First-principles data

alpha-cristobalite SiO2 (101) surface carrying 4.9 × 10¹⁴ single silanols/cm², band of the O-H stretch of hydrogen-bonded OH bonded to Si (one mode per cell) at the reacting site before the step Al-O-H* + Hf(NMe2)4 → Al-O-Hf(NMe2)3* + HNMe2 (earlier: AlMe3 monomer binds at O-H and loses Me as CH4, then H2O replaces the grafted group's Me with OH, releasing CH4 (twice)), cell area 1.6 nm² by r2SCAN+rVV10 (remark: such values missed their lab check in r2SCAN+rVV10) => ω_harm 3226 cm⁻¹, harmonic frequency with H replaced by D 2358 cm⁻¹